DFT results

With r2SCAN+rVV10, we obtain for magnesium silicon nitride (P41212) a net magnetic moment μ of 0.00 μB per atom.
With HSE, we obtain for GeAsTe3 (R-3) a net magnetic moment μ of 0.00 μB per atom.